Simulation summary

Calculations on Mg3Be2Se2Te3 [R3m] with r²SCAN yield a volume of 26.4 Å³ per atom. Calculations on BiNiNb2 [P21/m] (+0.5% biaxial strain in the (010) plane) with r2SCAN+SOC yield a volume of 18.4 Å³ per atom.